Computed values

Q: What does r²SCAN+rVV10 give for Ba11Te3Se6F4 [R-3m]?
A: The average volume per atom is 33.5 A^3/atom.

Task: estimate the B3LYP-D3(BJ) saddle energies with OrbMol vibrations in transition-state theory and a hole-coating simulation result for GeMe3(NEt2), 100 °C.
Answer: common logarithm of the pressure–time product needed to coat the hole, in Pa·s 4.15

Task: estimate the VASP (PBEsol) result for a 4H-SiC sample with 10^19.5 aluminum impurity atoms per cubic centimeter, grown at an anion share of 1 and a temperature of 1550 °C.
Answer: log10 of the hole concentration in cm⁻³ 18.75, EA − EV 0.160 eV and supersaturation (μ − μ_sat) -0.400 eV

Q: What does r²SCAN+rVV10 give for Cd2(PO4)(OH) [Cc]?
A: The average volume per atom is 12.0 A^3/atom.